Simulation summary

crystal; symmetry; system; method; adsorption energy of CO by HSE06 [eV]
(010) Nb3I7 surface; Cmce; slab: large; the study of adsorption in HSE06 (starting from r²SCAN+rVV10's structures); -0.55